| compound | symmetry | functional | formation energy [eV/atom] |
|---|---|---|---|
| trigonal Ba3CaPa2O9 | P-3m1, no. 164 | r2SCAN | -3.53 |
| rhombohedral Pt3Cu4 | R3, no. 146 | r2SCAN | -0.12 |
| monoclinic Rb3Ce2MgS6 | C2/m, no. 12 | r2SCAN+rVV10 | -1.89 |
| trigonal KNaTaCl6 | P-31c, no. 163 | r2SCAN+rVV10 | -1.86 |
| triclinic V2Co2Ni5 | P-1, no. 2 | r2SCAN | -0.07 |
| cubic YRu2Zn20 | Fd-3m, no. 227 | r2SCAN | -0.20 |
| orthorhombic Sr3RuN3 | Cmcm, no. 63 | r2SCAN | -0.72 |
| BaMgVF6 | P-31c | r2SCAN+U | -3.66 |
| rhombohedral Li2CaMg2Si2 | R-3m, no. 166 | r2SCAN | -0.36 |
| orthorhombic BaGdO3 | Imma, no. 74 | r2SCAN | -2.94 |
| Y2PdPt3In2 | P3m1 | r2SCAN | -1.03 |
| cubic Sc3Zn3N | Fd-3m, no. 227 | r2SCAN | -0.92 |
| monoclinic Ba2PtAg2 | C2/m, no. 12 | r2SCAN | -0.47 |
| CaVO2(PO4) | P21/c | r2SCAN | -2.80 |
| K2EuWO4(PO4) | Ibca | r2SCAN | -2.67 |
| orthorhombic EuCo2Ga3 | Cmcm, no. 63 | r2SCAN | -0.38 |
| triclinic C24H12N2S2 | P-1, no. 2 | r2SCAN+rVV10 | 0.14 |
| trigonal LaCuSe2 | P3m1, no. 156 | r2SCAN+rVV10 | -1.44 |
| monoclinic RbBaHgBr5 | C2/c, no. 15 | r2SCAN+rVV10 | -1.57 |
| Eu6PoO12 | R-3 | r2SCAN | -2.74 |
| orthorhombic Mg5Rh6Si | Cmmm, no. 65 | r2SCAN | -0.63 |
| NdPS | Pnma | r2SCAN | -1.81 |
| La2Zn2Al | Cmmm | r2SCAN | -0.38 |
| cubic Sr2Ca6Pd | Fm-3m, no. 225 | r2SCAN | -0.18 |
| rhombohedral V2WCo9 | R3m, no. 160 | r2SCAN | 0.01 |
| orthorhombic TlLa3O6 | Cmc21, no. 36 | r2SCAN | -2.98 |
| triclinic C16H40As2N2Se6 | P-1, no. 2 | r2SCAN+rVV10 | -0.16 |
| monoclinic C4H8GeO8 | P21/c, no. 14 | r2SCAN+rVV10 | -0.96 |
| rhombohedral Li8MnO6 | R-3, no. 148 | r2SCAN+U | -2.07 |
| monoclinic ordered ScHf1.5Zr0.5 | C2/c, no. 15 | r2SCAN | 0.05 |
| rhombohedral Pb3SnBr8 | R-3m, no. 166 | r2SCAN+rVV10 | -0.96 |
| tetragonal ordered LiTaIrGa0.5Al0.5 | P-4m2, no. 115 | r2SCAN | -0.70 |